* Ba3FeTa2O9 (space group P-3m1): HSE06 largest single-site spin moment (m_max) 3.691 μ_B
* MgPt2In, (100) film, about 8 Å thick ({110} on the underlying tetragonal axes): HSE06 vacuum work function 4.10 eV
* Sc3PdGa2, (101) thin film, around 9 Å thick, {310} surface in the parent cubic setting, substitutional Al on the outermost Ga sites: vdW-DF-cx theoretical bandgap 0.00 eV
* In2Ga2Te3S3 (space group Cm): BEEF-vdW (remark: doubtful: the gap is so narrow that the bands may be inverted) hole conductivity effective mass (directional harmonic mean) 0.432 m0
* Ga8N3P3Sb2 (space group P1), Si substituting for N (site 3 of 3), 1 in 6: HSE06 density of states within about 0.4 eV of the Fermi energy 0.071 states/eV per atom
* SnSb2Te4 (space group R-3m, rhombohedral), substitutional Re on the Sn site, 1 of 4 replaced: r²SCAN+rVV10 net spin magnetisation per cell 1 μ_B, largest single-site spin moment (m_max) 0.715 μ_B
* LiLa2FeO6 (space group R-3, rhombohedral), neutral interstitial Li, vs. pure elements, 40 atoms/cell: HSE06 (remark: not the ground state; doubtful: it includes the strain energy of another functional's geometry) formation energy E_f -0.76 eV
* HfZr5B3N2 (space group Cm, monoclinic): MS-B86bl density of states within about 0.4 eV of the Fermi energy 0.406 states/eV per atom